Formula, System, Functional, Remark, Result
amorphous InGaZnO4 (cooled at 270 K/ps), "In atom (bonded to 5 O at 2.03 to 2.29 Å), defect-free, quenched sample 3", HSE06 on r2SCAN geometries, "such values missed their lab check, which had only other elements; a learned potential made the glass", ¹¹⁵In nuclear quadrupole coupling constant (C_Q) -240 MHz
amorphous phase of In-Ga-Zn-O with 3:1:2 cation stoichiometry, "In atom (bonded to 4 O at 2.00 to 2.10 Å), pristine structure from quench run 5", LAK on r2SCAN geometries, "such values missed their lab check, which had only other elements; a learned potential made the glass", ¹¹⁵In nuclear quadrupole coupling constant (C_Q) 235 MHz
amorphous phase of In-Ga-Zn-O with 4:2:3 cation stoichiometry, "In atom (bonded to 5 O; 3.75 Å from the defect) at an O vacancy holding one H (charge -1; as H on metal; the missing O was bonded to 3 In; nearest metals In at 1.4 Å, In at 2.1 Å, In at 2.3 Å, Zn at 2.9 Å and Zn at 3.3 Å)", r²SCAN, "such values missed their lab check, which had only other elements; a learned potential made the glass; it may ionize in a larger cell; metals trap two of the electrons, and in HSE06 such forms are almost never as stable as charge +1", ¹¹⁵In nuclear quadrupole coupling constant (C_Q) -215 MHz; quadrupolar asymmetry parameter η_Q 0.31
amorphous phase of In-Ga-Zn-O with 10:1:1 cation stoichiometry, "In atom (bonded to 6 O; 3.74 Å from the defect) at interstitial H (charge -1; as a hydroxyl; nearest metals Zn at 2.3 Å, Ga at 2.4 Å, In at 2.6 Å, In at 2.6 Å and In at 2.9 Å)", HSE06 on r2SCAN geometries, "such values missed their lab check, which had only other elements; a learned potential made the glass; it may ionize in a larger cell; metals trap two of the electrons, and in HSE06 such forms are almost never as stable as charge +1; includes a lasting rearrangement of the glass; the sign means little, as η is near 1", ¹¹⁵In nuclear quadrupole coupling constant (C_Q) 129 MHz
amorphous phase of In-Ga-Zn-O with 4:1:1 cation stoichiometry, "In atom (bonded to 6 O at 2.12 to 2.44 Å), pristine structure from quench run 4", LAK on r2SCAN geometries, "such values missed their lab check, which had only other elements; a learned potential made the glass", ¹¹⁵In nuclear quadrupole coupling constant (C_Q) 268 MHz
amorphous In2O3, "In atom (bonded to 6 O; to 5 O without the defect; 2.87 Å from the defect) at interstitial H (charge -1; as a hydroxyl; nearest metals In at 2.7 Å, In at 2.9 Å, In at 2.9 Å, In at 3.0 Å and In at 3.2 Å)", r²SCAN, "such values missed their lab check, which had only other elements; a learned potential made the glass; the structure isn't a minimum in HSE06; it may ionize in a larger cell; metals trap two of the electrons, and in HSE06 such forms are almost never as stable as charge +1; includes a lasting rearrangement of the glass; the sign means little, as η is near 1", ¹¹⁵In nuclear quadrupole coupling constant (C_Q) 110 MHz; quadrupolar asymmetry parameter η_Q 0.90
amorphous phase of In-Ga-Zn-O with 3:1:1 cation stoichiometry, "In atom (bonded to 5 O; to 6 O without the defect; 3.55 Å from the defect) at an O vacancy holding two H (charge +2; as one H on metal and a hydroxyl; the missing O was bonded to 1 In and 3 Zn; nearest metals In at 2.0 Å, Zn at 2.1 Å, Zn at 2.3 Å, Zn at 2.8 Å and Zn at 3.1 Å)", LAK on r2SCAN geometries, "such values missed their lab check, which had only other elements; a learned potential made the glass", ¹¹⁵In nuclear quadrupole coupling constant (C_Q) 260 MHz
amorphous indium-gallium oxide (3:1 In:Ga), "In atom (bonded to 6 O; 2.77 Å from the defect) at interstitial H (charge -1; as a hydroxyl; nearest metals In at 2.7 Å, In at 2.7 Å, In at 2.7 Å, In at 2.8 Å and In at 2.9 Å)", r²SCAN, "such values missed their lab check, which had only other elements; a learned potential made the glass; it may ionize in a larger cell; metals trap two of the electrons, and in HSE06 such forms are almost never as stable as charge +1; the sign means little, as η is near 1", ¹¹⁵In nuclear quadrupole coupling constant (C_Q) -180 MHz; quadrupolar asymmetry parameter η_Q 0.94